Calculations on Zr$_2$Ga in contact with GaN (10$\bar{1}$0) with r2SCAN with HSE06 band edges (remark: this method failed its lab check) yield an electron barrier of 0.93 eV and a hole barrier of 2.22 eV.
Calculations on LaC$_2$ in contact with diamond (111) with r2SCAN with HSE06 band edges (remark: this method failed its lab check) yield an electron barrier of 3.91 eV and a hole barrier of 1.38 eV.
With r2SCAN with hybrid band edges, we obtain for the a-Sr$_{0.6}$Hf$_{0.4}$O$_{1.4}$/4H-SiC insulator-semiconductor interface (remark: a learned potential made the glass; this method failed a lab check: barrier for electrons) an electron barrier of 0.008 eV.
With r2SCAN with HSE06 band edges, we obtain for ScPt3 on β-Ga2O3(100) (remark: this method failed its lab check) an electron barrier of 1.06 eV and a hole barrier of 3.12 eV.
Calculations on Sm in contact with AlGaN$_2$ (0001) with r2SCAN with HSE06 band edges (remark: this method failed its lab check; 4f levels left out) yield an electron barrier of 0.31 eV and a hole barrier of 3.88 eV.
With r2SCAN+rVV10 with HSE06 band edges, we obtain for P63/mmc PtSb(10-10) on R-3m KHoS2(10-14) (remark: this method failed a lab check: a barrier's change between two metals on one substrate; 4f levels left out) an electron barrier of 1.38 eV and a hole barrier of 1.80 eV.
Calculations on Mo$_3$Si in contact with 3C-SiC (001) with r2SCAN with HSE06 band edges (remark: this method failed its lab check) yield an electron barrier of 0.43 eV and a hole barrier of 1.79 eV.
With r2SCAN+rVV10 with HSE06 band edges, we obtain for P-3m1 PtSe2(0001) on P63/mmc LiNbO2(0001) (remark: this method failed a lab check: a barrier's change between two metals on one substrate) an electron barrier of 2.19 eV and a hole barrier of 0.17 eV.
Calculations on Mo3Os on GaN(10-10) with r2SCAN with HSE06 band edges (remark: this method failed its lab check) yield an electron barrier of 1.16 eV and a hole barrier of 1.99 eV.
With r2SCAN+rVV10 with HSE06 band edges, we obtain for TaSe$_3$ (10$\bar{1}$)/YInO$_3$ (11$\bar{2}$0) (remark: this method failed a lab check: a barrier's change between two metals on one substrate) an electron barrier of 2.06 eV and a hole barrier of 1.51 eV.
Calculations on MgB$_2$ (10$\bar{1}$0)/PtS (100) with r2SCAN+rVV10 with HSE06 band edges (remark: this method failed a lab check: a barrier's change between two metals on one substrate) yield an electron barrier of 0.62 eV and a hole barrier of 0.94 eV.
Calculations on YSi in contact with Si (110), with segregated H with r2SCAN with HSE06 band edges (remark: this method failed its lab check) yield an electron barrier of 0.55 eV and a hole barrier of 0.57 eV.
Calculations on Zr in contact with c-BN (001) with r2SCAN with HSE06 band edges (remark: this method failed its lab check) yield an electron barrier of 3.33 eV and a hole barrier of 2.45 eV.
Calculations on YNi$_3$ in contact with α-Ga$_2$O$_3$ (0001) with r2SCAN with HSE06 band edges (remark: this method failed its lab check) yield an electron barrier of -0.09 eV and a hole barrier of 4.71 eV.
Calculations on PtSe$_2$ (0001)/MgB$_9$N (0001) with r2SCAN+rVV10 with HSE06 band edges (remark: this method failed a lab check: a barrier's change between two metals on one substrate) yield an electron barrier of 1.27 eV and a hole barrier of 1.08 eV.
With r2SCAN with HSE06 band edges, we obtain for Fe in contact with β-Ga$_2$O$_3$ (100) (remark: this method failed its lab check) an electron barrier of 0.05 eV and a hole barrier of 4.14 eV.
Calculations on TaC (100)/cubic CdSe (100) with r2SCAN+rVV10 with HSE06 band edges (remark: this method failed a lab check: a barrier's change between two metals on one substrate) yield an electron barrier of -0.30 eV and a hole barrier of 1.69 eV.
With r2SCAN with HSE06 band edges, we obtain for PtGe2 on Ga2AsP(001) (remark: this method failed a lab check: a barrier's change between two contacts on one III–V crystal; this method failed a lab check: a barrier's change between two nitrides or other such compounds on Si or Ge) an electron barrier of 1.26 eV and a hole barrier of 0.54 eV.
With r2SCAN with HSE06 band edges, we obtain for IrSi in contact with InGaAs$_2$ (001) (remark: this method failed a lab check: a barrier's change between two contacts on one III–V crystal; this method failed a lab check: a barrier's change between two nitrides or other such compounds on Si or Ge) an electron barrier of 0.00 eV and a hole barrier of 0.51 eV.
With r2SCAN+rVV10 with HSE06 band edges, we obtain for I41md TaAs(103) on R-3c InF3(10-14) (remark: this method failed a lab check: a barrier's change between two metals on one substrate) an electron barrier of 0.75 eV and a hole barrier of 5.69 eV.
With r2SCAN with HSE06 band edges, we obtain for ZrSi in contact with diamond (110) (remark: this method failed its lab check) an electron barrier of 4.26 eV and a hole barrier of 1.03 eV.
Calculations on AlB2-type YSi$_2$ (10$\bar{1}$0)/CdSnP$_2$ (100) with r2SCAN+rVV10 with HSE06 band edges (remark: this method failed a lab check: a barrier's change between two metals on one substrate) yield an electron barrier of 0.30 eV and a hole barrier of 0.90 eV.
With r2SCAN+rVV10 with HSE06 band edges, we obtain for the interface between Cu$_3$Au (111) and Ti-terminated CaTiO$_3$ (010) an electron barrier of 0.47 eV.
With r2SCAN+rVV10 with HSE06 band edges, we obtain for Cr(110) on CaCO3(10−14) (calcite structure) an electron barrier of 2.73 eV.
With r2SCAN with HSE06 band edges, we obtain for Sc3In on ZnO(0001) (remark: this method failed its lab check) an electron barrier of -1.03 eV and a hole barrier of 3.53 eV.
With r2SCAN+rVV10 with HSE06 band edges, we obtain for the interface between Pd (111) and ZrSiO$_4$ (101) an electron barrier of 3.84 eV.
With r2SCAN with HSE06 band edges, we obtain for Bi in contact with InGaAs$_2$ (001) (remark: this method failed a lab check: a barrier's change between two contacts on one III–V crystal; this method failed a lab check: a barrier's change between two nitrides or other such compounds on Si or Ge) an electron barrier of -0.05 eV and a hole barrier of 0.57 eV.
With r2SCAN+rVV10 with HSE06 band edges, we obtain for P6/mmm FeSn(0001) on P-421m BaTe3(100) (remark: this method failed a lab check: a barrier's change between two metals on one substrate) an electron barrier of 0.34 eV and a hole barrier of 1.05 eV.
Calculations on Fe (100)/InGaSb$_2$ (001) [zincblende (100)] with r2SCAN+rVV10 with HSE06 band edges (remark: this method failed a lab check: a barrier's change between two metals on one substrate) yield an electron barrier of 0.18 eV and a hole barrier of -0.07 eV.
Calculations on Pnma PdSi(101) on Pnma Sb2Se3(101) with r2SCAN+rVV10 with HSE06 band edges (remark: this method failed a lab check: a barrier's change between two metals on one substrate) yield an electron barrier of 0.40 eV and a hole barrier of 0.94 eV.
With r2SCAN with HSE06 band edges, we obtain for Hf3Si2 on Si(001), with segregated Pd (remark: this method failed its lab check) an electron barrier of 0.36 eV and a hole barrier of 0.76 eV.
Calculations on I4/mcm CuAl2(110) on P42/nmc ZrO2(001) with r2SCAN+rVV10 with HSE06 band edges (remark: this method failed a lab check: a barrier's change between two metals on one substrate) yield an electron barrier of 0.67 eV and a hole barrier of 5.02 eV.